Simulation summary

Compound  Symmetry  Case  Method  Remark  Result
Ag4Br3I  I-42m  neutral Br vacancy (site 2 of 2), 32-atom cell, from the pure elements  PET-OMat-S (machine-learned potential)  -  formation energy 2.21 eV
Al4Mo3N4Ti5  P3m1, #156  -  optB86b-vdW  -  density of states within about 0.4 eV of the Fermi energy 0.553 states/eV per atom
F6GaInMn  P312, #149  -  PET-OMat-S (machine-learned potential)  without LO-TO splitting  highest phonon wavenumber at q = 0 (without LO–TO splitting) 469 1/cm
ZrCd3  Pm-3m  neutral Cd vacancy, 32-atom cell, Cd-rich  HSE06  doubtful: it includes the strain energy of another functional's geometry  formation energy 1.81 eV